Within DFT-PBEsol, TiCo2Al in P4/mmm is found to have a density of 6.685 g/cm^3, a mean nearest-neighbour distance of 2.494 Å, a lattice parameter a of 2.922 Å, a unit-cell edge length c of 5.606 Å and an average nearest-neighbor distance at the 12-coordinate Ti site of 2.615 Å. Mg2Cd3O5 in Imm2, no. 44 was studied in DFT-r2SCAN, where its density equals 5.394 g/cm^3, its mean nearest-neighbour distance equals 2.052 Å, its lattice parameter a equals 3.404 Å, its unit cell dimension b equals 17.69 Å, its unit-cell edge length c equals 4.764 Å and its average nearest-neighbor distance at the 4-coordinate Cd site equals 2.201 Å. MgNi4S6 in R-3, no. 148 was studied in DFT-PBEsol, where its density equals 4.798 g/cm^3, its mean nearest-neighbour distance equals 2.299 Å, its lattice parameter a equals 5.816 Å, its unit-cell edge length c equals 16.00 Å and its average nearest-neighbor distance at the 6-coordinate Ni site equals 2.332 Å. Within DFT (LDA), Ga3AlP3Sb in Pmm2, no. 25 is found to have a density of 4.339 g/cm^3, a mean nearest-neighbour distance of 2.387 Å, a lattice parameter a of 3.934 Å, a unit cell dimension b of 3.937 Å, a unit-cell edge length c of 11.14 Å and an average nearest-neighbor distance at the 4-coordinate P site of 2.365 Å. Ga3AsBi2 in Imm2, no. 44 was studied in DFT-PBEsol, where its density equals 6.827 g/cm^3, its mean nearest-neighbour distance equals 2.556 Å, its lattice parameter a equals 4.308 Å, its unit cell dimension b equals 12.96 Å, its unit-cell edge length c equals 6.117 Å and its average nearest-neighbor distance at the 4-coordinate Bi site equals 2.726 Å. Within PBE+D3(BJ), Hf2SeTe3 in P3m1, no. 156 is found to have a density of 8.133 g/cm^3, a mean nearest-neighbour distance of 2.819 Å, a lattice parameter a of 3.792 Å, a unit-cell edge length c of 13.43 Å and an average nearest-neighbor distance at the 6-coordinate Hf site of 2.838 Å. Experimentally, PbSe (Fm-3m) has a density of 8.1 g/cm³ (300 K) and a = 6.125 Å (cubic). Within rev-vdW-DF2, rock-salt PbSe in Fm-3m (started as Pnma) is found to have a density of 8.099 g/cm^3, a mean nearest-neighbour distance of 3.084 Å, a lattice parameter a of 6.168 Å and a minimum distance from Pb to any other atom of 3.084 Å. Within DFT-PBEsol, Sn9Si7 in Pm, no. 6 is found to have a density of 4.737 g/cm^3, a mean nearest-neighbour distance of 2.527 Å, a lattice parameter a of 7.398 Å, a unit cell dimension b of 4.265 Å, a unit-cell edge length c of 14.05 Å and a lattice parameter β (conventional cell) of 90.11 deg. Experiment gives NbGa3 (I4/mmm) a = 3.78, c = 8.71 Å (D022). NbGa3 in I4/mmm was studied in DFT-PBEsol, where its density equals 8.128 g/cm^3, its mean nearest-neighbour distance equals 2.668 Å, its lattice parameter a equals 3.772 Å, its unit-cell edge length c equals 8.673 Å and its average nearest-neighbor distance at the 12-coordinate Nb site equals 2.805 Å. Measurements on NaH2N (Fddd) find a density of 1.37 g/cm³. Within DFT-PBEsol, NaH2N in I-4, no. 82 is found to have a density of 1.327 g/cm^3, a mean nearest-neighbour distance of 1.386 Å, a lattice parameter a of 5.845 Å, a unit-cell edge length c of 11.43 Å and an average distance from the Na site to the atoms in its nearest-neighbour shell of 2.641 Å. Within DFT-PBE, V6PtSi in Pm-3 (-0.75% biaxial strain in the (001) plane) is found to have a density of 8.217 g/cm^3, a mean nearest-neighbour distance of 2.403 Å, a shortest center-to-vertex distance in the Si coordination polyhedron of 2.632 Å, a distance from Si to its farthest first-shell neighbor of 2.656 Å and a strain component in the direction normal to (001) of 0.620 %. In experiments on AuBr (tetragonal), the density is 7.955 g/cm³. Within DFT-r2SCAN, AuBr in Fm-3m is found to have a density of 9.674 g/cm^3, a mean nearest-neighbour distance of 2.875 Å, a lattice parameter a of 5.750 Å and an average nearest-neighbor distance at the 6-coordinate Au site of 2.875 Å. BiScTa2Se8 in P2, no. 3 was studied in PBE+D3(BJ), where its density equals 7.083 g/cm^3, its mean nearest-neighbour distance equals 2.592 Å, its lattice parameter a equals 5.922 Å, its unit cell dimension b equals 7.652 Å, its unit-cell edge length c equals 6.456 Å and its lattice parameter β (conventional cell) equals 91.05 deg. Within DFT-PBEsol, YGaAlN3 in I4mm, no. 107 is found to have a density of 5.662 g/cm^3, a mean nearest-neighbour distance of 2.009 Å, a lattice parameter a of 3.194 Å, a unit-cell edge length c of 13.09 Å and an average distance from the Ga site to the atoms in its nearest-neighbour shell of 1.909 Å. Within DFT-PBE, KSbO2 in R-3m, no. 166 is found to have a density of 4.691 g/cm^3, a mean nearest-neighbour distance of 2.495 Å, a lattice parameter a of 3.549 Å, a unit-cell edge length c of 18.78 Å and an average nearest-neighbor distance at the 6-coordinate Sb site of 2.399 Å. YAlN2 in I41/amd was studied in DFT-PBE, where its density equals 4.963 g/cm^3, its mean nearest-neighbour distance equals 2.046 Å, its lattice parameter a equals 4.738 Å, its unit-cell edge length c equals 8.581 Å and its average nearest-neighbor distance at the 6-coordinate Al site equals 2.234 Å.